Calculated properties

Compound  Case  Theory  Remark  Result
Ga-Zn-O in the amorphous phase (Ga:Zn at. ratio 1:5)  Zn atom (bonded to 4 O; 2.56 Å from the defect) at an O vacancy holding one H (charge +1; as H on metal; the missing O was bonded to 4 Zn; nearest metals Zn at 1.8 Å, Zn at 1.9 Å, Zn at 2.6 Å, Zn at 2.7 Å and Zn at 3.1 Å)  LAK on r2SCAN geometries  such values missed their lab check; a learned potential made the glass  QCC C_Q for Zn-67 23.9 MHz
In-Zn-O in the amorphous phase (In:Zn at. ratio 1:2)  Zn atom (bonded to 4 O at 1.88 to 1.96 Å), defect-free, quenched sample 4  r2SCAN  such values missed their lab check; a learned potential made the glass  QCC C_Q for Zn-67 18.9 MHz; η_Q 0.69
Ga-Zn-O in the amorphous phase (Ga:Zn at. ratio 1:1)  Zn atom (bonded to 4 O; 3.57 Å from the defect) at an O vacancy (charge +2; the missing O was bonded to 2 Ga and 2 Zn; nearest metals Ga at 1.9 Å, Zn at 2.2 Å, Zn at 2.3 Å, Ga at 3.3 Å and Zn at 3.6 Å)  LAK on r2SCAN geometries  such values missed their lab check; a learned potential made the glass; includes a lasting rearrangement of the glass  QCC C_Q for Zn-67 35.2 MHz
Ga-Zn-O in the amorphous phase (Ga:Zn at. ratio 2:1)  Zn atom (bonded to 4 O at 1.89 to 2.41 Å), defect-free, quenched sample 7  HSE06 on r2SCAN geometries  such values missed their lab check; a learned potential made the glass  QCC C_Q for Zn-67 35.4 MHz
a-InGaZnO (In:Ga:Zn = 5:1:3)  Zn atom (bonded to 5 O; to 4 O without the defect; 3.44 Å from the defect) at interstitial H (charge -1; as H on metal; nearest metals Zn at 1.7 Å, In at 1.9 Å, Zn at 2.6 Å, In at 3.2 Å and In at 3.3 Å)  r2SCAN  such values missed their lab check; a learned potential made the glass; usually not the lowest form at this charge; includes a lasting rearrangement of the glass  QCC C_Q for Zn-67 -18.4 MHz; η_Q 0.65
a-InGaZnO (In:Ga:Zn = 1:3:6)  Zn atom (bonded to 4 O; 2.52 Å from the defect) at an O vacancy holding one H (charge -1; as H on metal; the missing O was bonded to 2 Ga and 1 Zn; nearest metals Ga at 1.7 Å, Zn at 1.9 Å, Ga at 2.5 Å, Zn at 3.2 Å and Ga at 3.3 Å)  LAK on r2SCAN geometries  such values missed their lab check; a learned potential made the glass; it may ionize in a larger cell; metals trap two of the electrons, and in HSE06 such forms are almost never as stable as charge +1; the sign means little, as η is near 1  QCC C_Q for Zn-67 34.4 MHz
amorphous InGaZnO4 (cooled at 3 K/ps)  Zn atom (bonded to 4 O; 2.89 Å from the defect) at an O vacancy with one H 2.9 Å away (charge -1; as H on metal; the missing O was bonded to 3 In; the metals nearest to the vacant site are In at 1.9 Å, In at 1.9 Å, In at 2.0 Å, Zn at 2.9 Å and Ga at 3.5 Å)  r2SCAN  such values missed their lab check; a learned potential made the glass; metals trap two of the electrons, and in HSE06 such forms are almost never as stable as charge +1; includes a lasting rearrangement of the glass  QCC C_Q for Zn-67 18.9 MHz; η_Q 0.73
Ga-Zn-O in the amorphous phase (Ga:Zn at. ratio 1:2)  Zn atom (bonded to 4 O; 4.00 Å from the defect) at an O vacancy holding one H (charge -1; as H on metal; the missing O was bonded to 1 Ga and 2 Zn; nearest metals Zn at 1.4 Å, Ga at 1.6 Å, Zn at 2.3 Å, Zn at 3.2 Å and Zn at 3.3 Å)  HSE06 on r2SCAN geometries  such values missed their lab check; a learned potential made the glass; metals trap two of the electrons, and in HSE06 such forms are almost never as stable as charge +1  QCC C_Q for Zn-67 18.8 MHz
In-Zn-O in the amorphous phase (In:Zn at. ratio 1:5)  Zn atom (bonded to 4 O at 1.97 to 2.04 Å), defect-free, quenched sample 3  HSE06 on r2SCAN geometries  such values missed their lab check; a learned potential made the glass  QCC C_Q for Zn-67 20.6 MHz
a-InGaZnO (In:Ga:Zn = 1:3:2)  Zn atom (bonded to 4 O at 1.92 to 2.06 Å), defect-free, quenched sample 8  r2SCAN  such values missed their lab check; a learned potential made the glass  QCC C_Q for Zn-67 -18.1 MHz; η_Q 0.76
a-InGaZnO (In:Ga:Zn = 1:2:1)  Zn atom (bonded to 4 O at 1.90 to 2.17 Å), defect-free, quenched sample 7  r2SCAN  such values missed their lab check; a learned potential made the glass  QCC C_Q for Zn-67 27.9 MHz; η_Q 0.22
amorphous In-Ga-Zn oxide (In:Ga:Zn = 2:1:3)  Zn atom (bonded to 4 O; to 5 O without the defect; 2.32 Å from the defect) at an O vacancy (charge 0; the missing O was bonded to 3 In and 1 Zn; nearest metals In at 1.9 Å, Zn at 2.3 Å, In at 2.4 Å, In at 2.5 Å and Zn at 2.8 Å)  LAK on r2SCAN geometries  such values missed their lab check; a learned potential made the glass; it may ionize in a larger cell  QCC C_Q for Zn-67 -20.8 MHz